DFT results

- Ra$_{2}$TeH$_{2}$ (1 0 1) surface (space group I4/mmm), film thickness 4.2 Å: r2SCAN meta-GGA surface energy 0.4 J/m²
- ordered Hf$_{0.5}$Ti$_{0.5}$Se$_{2}$ (space group C2/m), sheet, number of layers: 1: rev-vdW-DF2 work function 5.5 eV